Computed values

Q: What does DFT (r2SCAN) give for Zr6NiTe2 [P-62m]?
A: The E_form is -0.66 eV/atom.

Q: What does r²SCAN+rVV10 give for monoclinic AuTcBr6 [C2/m]?
A: The E_form is -0.37 eV/atom.

Task: estimate the DFT (r2SCAN) result for hexagonal Ta4InC2S [P-6m2].
Answer: E_form -0.64 eV/atom

Task: estimate the DFT (r2SCAN) result for BaPt3AuGa [P-6m2].
Answer: E_form -0.72 eV/atom

Task: estimate the DFT (r2SCAN) result for tetragonal Ca4Pd3Zn [I4/mcm].
Answer: E_form -0.57 eV/atom

Q: What does r²SCAN+U give for Ni2FePaO6 [R3]?
A: The E_form is -2.23 eV/atom.

Task: estimate the DFT (r2SCAN) result for orthorhombic Sc5TiZn6 [Cmmm].
Answer: E_form -0.37 eV/atom

Task: estimate the DFT (r2SCAN) result for orthorhombic HfTiIr [Imma].
Answer: E_form -0.84 eV/atom

Task: estimate the r²SCAN+rVV10 result for trigonal AgAsSe2 [P3m1].
Answer: E_form -0.02 eV/atom
In the lab, AgAsSe2 (phase not stated) shows a formation enthalpy of -54.4 kJ/mol (298 K, EMF).

Task: estimate the r²SCAN+rVV10 result for orthorhombic InBr [Cmcm].
Answer: E_form -0.74 eV/atom
In the lab, it shows a formation enthalpy of -41.9 kcal/mol (298 K).

Task: estimate the DFT (r2SCAN) result for orthorhombic SrNi2Ir [Pmmn].
Answer: E_form -0.14 eV/atom

Q: What does r²SCAN+rVV10 give for monoclinic C7H16N2O4 [P21]?
A: The E_form is -0.47 eV/atom.

Q: What does r²SCAN+rVV10 give for orthorhombic Rb2USe2S2 [Immm]?
A: The E_form is -1.36 eV/atom.

Q: What does DFT (r2SCAN) give for rhombohedral RaMg(CO3)2 [R-3m]?
A: The E_form is -2.31 eV/atom.

Task: estimate the DFT (r2SCAN) result for triclinic VTe4O12 [P1].
Answer: E_form -1.20 eV/atom

Task: estimate the r²SCAN+rVV10 result for orthorhombic RbBeCrTe3 [Cmcm].
Answer: E_form -0.67 eV/atom

Q: What does DFT (r2SCAN) give for tetragonal ScMgIrPd [P4mm]?
A: The E_form is -0.84 eV/atom.

Q: What does DFT (r2SCAN) give for MgRh3 [Imm2]?
A: The E_form is -0.27 eV/atom.

Q: What does r²SCAN+U give for tetragonal Ba2LaCr2TaO8 [P4/mmm]?
A: The E_form is -3.06 eV/atom.

Task: estimate the r²SCAN+rVV10 result for monoclinic AlPoI [P21/c].
Answer: E_form -0.51 eV/atom

Q: What does DFT (r2SCAN) give for orthorhombic La2Ni2Zn [Cmmm]?
A: The E_form is -0.31 eV/atom.

Task: estimate the r²SCAN+rVV10 result for monoclinic SrCaAt4 [P2/m].
Answer: E_form -1.62 eV/atom

Q: What does DFT (r2SCAN) give for monoclinic La2IrCu2 [C2/m]?
A: The E_form is -0.40 eV/atom.

Task: estimate the DFT (r2SCAN) result for KNaRu2O8 [C2/m].
Answer: E_form -1.16 eV/atom